Simulation summary

Li2TlCl3 (Immm, No. 71) by DFT-HSE06 → calculated E_g (direct) 4.958 eV
NaSnN (P6_3mc, No. 186) by B3PW91 → calculated E_g (direct) 2.733 eV